Simulation summary

Crystal  Space group  System  Functional  Remark  Highest stable charge [e]
4H-SiC  P63mc  Cl–vacancy defect pair (Cl_C–Vac_C)  HSE  Cl_C–v_C(+5) may not be converged; shallow levels aren't counted  5
monoclinic HfO2  P21/c  Al on Hf's site next to Sr on Hf's site  HSE  the host may rearrange around Al_Hf–Sr_Hf(+1); a lower state of Al_Hf–Sr_Hf(+1) may be missing; shallow levels aren't counted  1